Computed values

amorphous In-Ga-Zn-O (In:Ga:Zn = 4:1:1), In atom (with a share of the trapped electrons; neighbours O at 2.08, 2.18 and 2.32 Å; H at 2.19 Å; nearest metal In at 2.90 Å; 1.64 Å from the defect) at an O vacancy holding one H (charge -1; as H on metal; the missing O was bonded to 4 In; nearest metals In at 1.6 Å, In at 2.0 Å, In at 2.3 Å, In at 2.7 Å and In at 3.8 Å) | HSE06 ΔSCF on r²SCAN geometries (remark: not checked against measurements; a learned potential made the glass; it may ionize in a larger cell; metals trap two of the electrons, and in HSE06 such forms are almost never as stable as charge +1; without the cell's charged background, about 0.2 eV higher per unit of positive charge) | indium 3d core-level binding energy minus its mean value in the film without defects: -0.19 eV